compound, system, theory, remark, result
amorphous indium gallium zinc oxide with an atomic ratio of In:Ga:Zn = 3:2:1, "In atom (bonded to 6 O; 3.81 Å from the defect) at an O vacancy holding one H (charge -1; as H on metal; the missing O was bonded to 1 In, 1 Ga and 1 Zn; nearest metals Zn at 1.9 Å, Ga at 1.9 Å, In at 2.2 Å, Ga at 3.2 Å and In at 3.7 Å)", LAK on r²SCAN geometries, "such values missed their lab check, which had only other elements; a learned potential made the glass; metals trap two of the electrons, and in HSE06 such forms are almost never as stable as charge +1", ¹¹⁵In NMR quadrupolar coupling parameter C_Q 264 MHz
amorphous indium gallium zinc oxide with an atomic ratio of In:Ga:Zn = 5:1:3, "In atom (bonded to 5 O; 3.91 Å from the defect) at an O vacancy (charge 0; the missing O was bonded to 2 In and 2 Zn; nearest metals Zn at 1.6 Å, Zn at 1.7 Å, In at 2.0 Å, In at 2.3 Å and Ga at 3.3 Å)", r2SCAN meta-GGA, "such values missed their lab check, which had only other elements; a learned potential made the glass; the structure isn't a minimum in HSE06", ¹¹⁵In NMR quadrupolar coupling parameter C_Q 238 MHz; asymmetry parameter η of the electric field gradient tensor 0.59
In2O3 (amorphous), "In atom (bonded to 6 O; 3.08 Å from the defect) at an O vacancy (charge +2; the missing O was bonded to 4 In; nearest metals In at 2.4 Å, In at 2.4 Å, In at 2.4 Å, In at 2.5 Å and In at 3.1 Å)", LAK on r²SCAN geometries, "such values missed their lab check, which had only other elements; a learned potential made the glass; the sign means little, as η is near 1", ¹¹⁵In NMR quadrupolar coupling parameter C_Q 147 MHz
a-InGaZnO4 (cooling rate 270 K/ps), "In atom (bonded to 6 O; 3.85 Å from the defect) at an O vacancy with one H 3.5 Å away (charge -1; as H on metal; the missing O was bonded to 1 In and 3 Zn; the metals nearest to the vacant site are In at 1.6 Å, In at 1.8 Å, Zn at 2.0 Å, Zn at 3.6 Å and In at 3.9 Å)", r2SCAN meta-GGA, "such values missed their lab check, which had only other elements; a learned potential made the glass; metals trap two of the electrons, and in HSE06 such forms are almost never as stable as charge +1; includes a lasting rearrangement of the glass", ¹¹⁵In NMR quadrupolar coupling parameter C_Q 164 MHz; asymmetry parameter η of the electric field gradient tensor 0.83
amorphous indium gallium zinc oxide with an atomic ratio of In:Ga:Zn = 1:1:4, "In atom (bonded to 5 O and 1 H; to 5 O without the defect; 1.88 Å from the defect) at an O vacancy holding one H (charge -1; as H on metal; the missing O was bonded to 1 In and 2 Zn; nearest metals Zn at 1.6 Å, Zn at 1.8 Å, In at 1.8 Å, In at 2.8 Å and Zn at 2.8 Å)", r2SCAN meta-GGA, "such values missed their lab check, which had only other elements; a learned potential made the glass; metals trap two of the electrons, and in HSE06 such forms are almost never as stable as charge +1", ¹¹⁵In NMR quadrupolar coupling parameter C_Q 246 MHz; asymmetry parameter η of the electric field gradient tensor 0.66
amorphous indium gallium oxide with an atomic In:Ga ratio of 3:1, "In atom (bonded to 5 O at 2.05 to 2.21 Å), defect-free, quenched sample 5", HSE06 on r²SCAN geometries, "such values missed their lab check, which had only other elements; a learned potential made the glass", ¹¹⁵In NMR quadrupolar coupling parameter C_Q 120 MHz
amorphous In-Ga-Zn oxide (In:Ga:Zn = 2:1:2), "In atom (bonded to 4 O; 3.59 Å from the defect) at interstitial H (charge -1; as H on metal; nearest metals In at 1.8 Å, Zn at 1.9 Å, Ga at 2.7 Å, Zn at 2.8 Å and In at 3.6 Å)", LAK on r²SCAN geometries, "such values missed their lab check, which had only other elements; a learned potential made the glass; usually not the lowest form at this charge; includes a lasting rearrangement of the glass", ¹¹⁵In NMR quadrupolar coupling parameter C_Q -296 MHz
amorphous indium gallium zinc oxide with an atomic ratio of In:Ga:Zn = 3:1:1, "In atom (bonded to 6 O; to 5 O without the defect; 2.48 Å from the defect) at interstitial H (charge -1; as a hydroxyl; nearest metals Ga at 2.4 Å, In at 2.5 Å, In at 2.6 Å, Ga at 2.9 Å and In at 3.1 Å)", r2SCAN meta-GGA, "such values missed their lab check, which had only other elements; a learned potential made the glass; it may ionize in a larger cell; metals trap two of the electrons, and in HSE06 such forms are almost never as stable as charge +1; includes a lasting rearrangement of the glass", ¹¹⁵In NMR quadrupolar coupling parameter C_Q -100 MHz; asymmetry parameter η of the electric field gradient tensor 0.43